First-principles data

| crystal | symmetry | case | functional | remark | result |
|---|---|---|---|---|---|
| YCo6Ge6 | P6/mmm | - | DFT (PBEsol) | - | density of states within about 0.4 eV of the Fermi level 0.720 states/eV per atom |
| NbTa$_{6}$C$_{7}$ | R$\bar{3}$m | under an applied pressure of 6 GPa | RPBE | - | density of states within about 0.4 eV of the Fermi level 0.303 states/eV per atom |
| Li$_{3}$AgO$_{8}$ | Amm2 | - | revPBE+D3(BJ) | - | density of states within about 0.4 eV of the Fermi level 0.346 states/eV per atom |
| ordered PtSe$_{1.75}$Te$_{0.25}$ | Cm | (001) in-plane biaxial strain of -1.6% | rev-vdW-DF2 | - | density of states within about 0.4 eV of the Fermi level 0.316 states/eV per atom; energy relative to the unstrained cell 3.784 meV/atom; mean in-plane stress, positive in tension -1.783 GPa |
| CdGeS$_{2}$ | I4/mcm | in the CdSnS$_{2}$ lattice | LAK | - | density of states within about 0.4 eV of the Fermi level 0.290 states/eV per atom |
| NiCo$_{2}$TiSi$_{2}$ | Pmc2$_{1}$ | - | DFT (PBE) | - | density of states within about 0.4 eV of the Fermi level 0.679 states/eV per atom |
| Sn$_{6}$In$_{3}$CuAu$_{2}$ | P3m1 | (0001) in-plane biaxial strain of +0.8% | DFT (PBEsol) | - | density of states within about 0.4 eV of the Fermi level 0.446 states/eV per atom; mean in-plane stress, positive in tension 0.712 GPa |
| VNb$_{4}$TiN$_{6}$ | Pmm2 | under an applied pressure of 4 GPa | DFT (PBEsol) | - | density of states within about 0.4 eV of the Fermi level 0.520 states/eV per atom |
| NiCoFe$_{2}$ | P4/mmm | - | DFT (PBEsol) | - | density of states within about 0.4 eV of the Fermi level 1.079 states/eV per atom; spin polarisation near the Fermi level -68.57 %; largest spin moment on one atom 2.721 μB |
| Nb$_{2}$Si$_{2}$CGe$_{3}$ | Cmm2 | - | DFT-LDA | - | density of states within about 0.4 eV of the Fermi level 0.416 states/eV per atom |
| ordered Zr$_{0.25}$Ti$_{0.75}$Si | P2$_{1}$/m | +1.5% axial strain in the [010] direction | DFT (PBE) | doubtful: the average over energy may be far from the value at the Fermi level itself, and can even change the other way | density of states within about 0.4 eV of the Fermi level 0.401 states/eV per atom |
| C14 Laves phase Cd$_{2}$Ca | - | - | revPBE | - | density of states within about 0.4 eV of the Fermi level 0.514 states/eV per atom; shear modulus (Hill average) 25.81 GPa; Young's modulus (Hill average) 64.00 GPa; elastic constant C11 73.48 GPa; elastic constant C12 23.50 GPa; elastic constant C13 20.89 GPa |
| H$_{2}$InFeS$_{4}$ | Pm | - | DFT (PBEsol) | - | density of states within about 0.4 eV of the Fermi level 0.362 states/eV per atom |
| Cr$_{4}$MgSe$_{8}$ | R3m | in the MgCr$_{4}$S$_{8}$ lattice | r2SCAN meta-GGA | - | density of states within about 0.4 eV of the Fermi level 0.270 states/eV per atom; spin polarisation near the Fermi level 61.90 %; largest spin moment on one atom 2.941 μB |
| Nb$_{2}$TaN$_{3}$ | C2/m | under an applied pressure of 5 GPa | DFT (PBE) | - | density of states within about 0.4 eV of the Fermi level 0.405 states/eV per atom |
| La3Ir2 | R-3 | - | r2SCAN meta-GGA | - | density of states within about 0.4 eV of the Fermi level 0.778 states/eV per atom |
| Nb$_{3}$ZrSi$_{2}$C$_{6}$ | P3m1 | - | r2SCAN meta-GGA | - | density of states within about 0.4 eV of the Fermi level 0.257 states/eV per atom |
| ReVMo$_{2}$S$_{8}$ | P$\bar{6}$m2 | (0001) in-plane biaxial strain of +1% | PBE+D3(BJ) | - | density of states within about 0.4 eV of the Fermi level 0.347 states/eV per atom; largest spin moment on one atom 0.592 μB; energy relative to the unstrained cell 1.717 meV/atom; mean in-plane stress, positive in tension 1.961 GPa |
| cubic spinel Rh$_{2}$CuO$_{4}$ | - | under an applied pressure of 6 GPa | DFT (PBEsol) | doubtful: the average over energy may be far from the value at the Fermi level itself, and can even change the other way | density of states within about 0.4 eV of the Fermi level 0.638 states/eV per atom; spin polarisation near the Fermi level -26.23 % |
| PdNi7Ge7Si | Pm | - | MS2 | - | density of states within about 0.4 eV of the Fermi level 0.325 states/eV per atom |
| Co$_{9}$NbTa$_{2}$ | P$\bar{3}$m1 | under an applied pressure of 2.5 GPa | DFT-LDA | - | density of states within about 0.4 eV of the Fermi level 1.056 states/eV per atom |
| TiV2NbO8 | C2/m | - | BLYP | - | density of states within about 0.4 eV of the Fermi level 0.471 states/eV per atom; spin polarisation near the Fermi level 92.28 %; largest spin moment on one atom 1.337 μB |
| In3N2Sb | P3m1 | - | DFT-LDA | - | density of states within about 0.4 eV of the Fermi level 0.239 states/eV per atom |
| Nb$_{5}$ZrN$_{6}$ | P$\bar{6}$m2 | - | r2SCAN meta-GGA | - | density of states within about 0.4 eV of the Fermi level 0.236 states/eV per atom |